crystal; case; theory; remark; transition-state energy (relative to the separated reactants) [eV]; reaction energy (from the separated reactants to the adsorbed products) [eV]; reaction energy (from the separated reactants to the separated products) [eV]
a-HfO2 slab with 6.7 surface OH per nm²; "reaction [C2H4S2]H* + Hf(NMe2)4 → [C2H4S2]Hf(NMe2)3* + HNMe2 (Hf(NMe2)4 = tetrakis(dimethylamido)hafnium) at a full inhibitor layer of 1,2-ethanedithiol (bound by ethanedithiol + OH* → C2H5S2* + H2O; 3.3 per nm²), less one molecule per cell,, cell footprint 1.19 nm²"; HSE06-D3(BJ)//r2SCAN+rVV10; "not checked against measurements; one patch of a glass that a learned potential made"; -0.79; -1.54; -0.92